1. CoPtCu12 (space group R-3): EAM (force field) (remark: not the ground state) Debye temperature Θ$_{D}$ from the average sound velocity 341.1 K